monoclinic hafnium oxide, H in an interstitial position, q = +1 by r2SCAN meta-GGA → Bader atomic charge at a single Hf site (distance to defect centre: 2.7 Å) 2.66 e, Bader atomic charge at a single O site (distance to defect centre: 2.7 Å) -1.30 e, average partial charge from Bader analysis of 2 oxygen atoms 2.8 Å away from the defect center -1.33 e, Bader atomic charge at a single Hf site (distance to defect centre: 2.9 Å) 2.65 e, Bader atomic charge at a single O site (distance to defect centre: 2.9 Å) -1.35 e, average partial charge from Bader analysis of 2 hafnium atoms 3.0 Å away from the defect center 2.65 e